Calculations on YSc2AlN4 in R-3m with DFT-r2SCAN yield a mass density of 4.753 g cm⁻³, a nearest-neighbor distance averaged over all atoms of 2.230 Å, a unit-cell parameter a of 3.190 Å, a cell length c of 31.13 Å and an Al-site bond length averaged over the 6 nearest neighbours of 2.155 Å.